First-principles data

| Formula | System | Theory | Remark | Shortest O-In bond length between adsorbate and surface [Å] | Shortest C-O bond length between adsorbate and surface [Å] | Largest Mo-C bond length change, adsorbed minus free molecule [Å] | Largest C-O bond length change, adsorbed minus free molecule [Å] |
|---|---|---|---|---|---|---|---|
| Mo(CO)6 adsorbed on bare bixbyite In2O3(111) | coverage 0.56 per nm², intact | r²SCAN+rVV10 | the gap nearly closes, so it's sensitive to the cell and method; a bond of the surface opens | 2.11 | 1.33 | 0.178 | 0.129 |